{"compound": "NiRhAs", "space_group": "P4/nmm", "method": "r2SCAN meta-GGA", "magnetic moment [μB/atom]": 0.00}
{"compound": "Sr3Fe2O4Cl2", "space_group": "I4/mmm", "method": "r2SCAN+rVV10", "magnetic moment [μB/atom]": 0.00}